DFT results

When the cubic perovskite RbCaF3(100)/cubic SrTiO3(100) interface is calculated with r²SCAN+rVV10 with HSE06 band edges, the valence band step from the substrate to the film is -2.72 eV and the conduction band step from the substrate to the film is 2.67 eV. When the hexagonal MoC(10-10)/half-Heusler TaRuSb(110) interface is calculated with r²SCAN+rVV10 with HSE06 band edges (remark: this method failed a lab check: a barrier's change between two metals on one substrate), the electron barrier height is 0.321 eV and the hole barrier height is 0.926 eV. We ran r²SCAN+rVV10 on cubic LaS(100) on top of cubic Fe4N(100) and found that its ideal work of separation is 1.97 J m-2, its minimum interfacial distance is 2.16 angstrom and its Φ(film) − Φ(substrate) is -2.17 eV. When In0.75Al0.25As0.125Sb0.875/InSb on InSb(001) is calculated with HSE06 with spin–orbit coupling, the conduction band step from the first layer to the second layer is -0.0851 eV, the valence band step from the second layer to the first layer is -0.0501 eV, the computed energy gap of the first layer is 0.212 eV and the computed energy gap of the second layer is 0.0771 eV. We ran r2SCAN on MnNi3Ge2 (10-14) [No. 194] and found that its surface energy γ is 1.3 J m-2. We ran HSE06 with spin–orbit coupling on the interface of SiGe (Ge content 21.875%) with SiGe (Ge content 9.375%) on Si(001) and found that its conduction band step from the first layer to the second layer is -0.0399 eV, its valence band step from the second layer to the first layer is 0.130 eV, its computed energy gap of the first layer is 0.956 eV and its computed energy gap of the second layer is 1.05 eV. We ran r²SCAN+rVV10 on trigonal CaMg2Sb2(10-11) on top of hexagonal CdSe(10-10) and found that its ideal work of separation is 0.569 J m-2, its minimum interfacial distance is 2.57 angstrom and its interface dipole Δ is -1.22 eV. We ran r²SCAN+rVV10 on fcc Cu(111) on top of hexagonal Al5C3N(0001) (remark: this method failed a lab check: work of separation) and found that its ideal work of separation is 1.40 J m-2.